I2O4SiSr3 (C2/c) by PBE => ρ 4.31 g cm⁻³, formation energy with respect to competing phases -8 meV per atom, cohesive energy (E_coh) 5.09 eV per atom
CaLiO4V (I212121) by r²SCAN => ρ 3.17 g cm⁻³, cohesive energy (E_coh) 5.67 eV per atom
FeO2Pb (Imma) by r2SCAN+U => ρ 7.95 g cm⁻³, formation energy with respect to competing phases 64 meV per atom
Ba2Cr(BO3)2 (C2/m) by r2SCAN+U+rVV10 => ρ 5.06 g cm⁻³
Co3SbO6 (R3) by r2SCAN+U => ρ 6.31 g cm⁻³, formation energy with respect to competing phases 41 meV per atom
alpha-CaAlF5 (C2/c) by r²SCAN => ρ 2.95 g cm⁻³, formation energy with respect to competing phases 5 meV per atom, cohesive energy (E_coh) 5.46 eV per atom
Fe2GdGe2 (I4/mmm) by r2SCAN+rVV10 => ρ 8.24 g cm⁻³, formation energy with respect to competing phases -23 meV per atom, cohesive energy (E_coh) 4.92 eV per atom, electronic DOS g(E_F) 0.33 per eV per atom
potassium nitrate phase II by r²SCAN => ρ 2.16 g cm⁻³, formation energy with respect to competing phases -271 meV per atom, cohesive energy (E_coh) 3.89 eV per atom; vs experiment: density 2.105 g/cm³, cohesive energy 1804.1 kJ/mol (enthalpy of atomisation at 298.15 K)
InRhI6 (R-3) by r2SCAN+rVV10 => ρ 6.05 g cm⁻³, formation energy with respect to competing phases 129 meV per atom, cohesive energy (E_coh) 2.50 eV per atom
FeHg4Se5 (Cm) by r²SCAN => ρ 7.40 g cm⁻³, formation energy with respect to competing phases 50 meV per atom, cohesive energy (E_coh) 2.16 eV per atom, electronic DOS g(E_F) 0.04 per eV per atom
silver metavanadate (AgVO3) (R-3) by r²SCAN => ρ 5.79 g cm⁻³, formation energy with respect to competing phases 24 meV per atom, cohesive energy (E_coh) 5.04 eV per atom; vs experiment: AgVO3 (orthorhombic): density 5200 kg/m³
HgPbRh3S2 (R-3m) by r²SCAN => ρ 9.90 g cm⁻³, formation energy with respect to competing phases 23 meV per atom, cohesive energy (E_coh) 4.03 eV per atom, electronic DOS g(E_F) 0.53 per eV per atom